Computed values

monoclinic GeSi2O6 (C2, monoclinic), +1.2% biaxial strain in the (001) plane
functional: DFT-PBEsol
mean atomic volume: 13.3 Å3/atom